DFT results

TASK run on interstitial H near the interface of amorphous Al2O3 on SnO(001), 4.9 Å into the amorphous Al2O3 from interface 2, bonded to 1 O at charge +1, bonded to 2 Al at charge -1 (remark: one site in one model; shallow levels aren't counted; its depth differs with its charge) finished: charge state stable throughout the band gap of SnO = -1 e